Calculated properties

r²SCAN gives Mo on the Cu site at the (101)[010] symmetric tilt grain boundary of θ-CuAl2 (1.08 solute atoms/nm²) (remark: not checked against measurements; a lower structure of the clean boundary exists; the functionals disagree on the sign) an E_seg at the most stable site vs. the same site type in bulk CuAl2 (negative if bound) of -0.26 eV.